trigonal Zr₂VSe₃Te₃ in P3m1 by PBE → net spin moment 0.13 Bohr magnetons per atom
PbSi5C4Ge2 in P3m1 by SevenNet-0 (machine-learned potential) → lowest Γ-point phonon frequency excluding acoustic modes (imaginary reported as negative) 19.01 cm⁻¹